At the r²SCAN with HSE06's shift level, melt-quenched amorphous Al23.2Si10B5.4O58.3N3.1 (remark: a learned potential made the glass) shows a theoretical optical gap E_opt from Tauc extrapolation of 5.79 eV and an index of refraction (n) for 633 nm light of 1.602.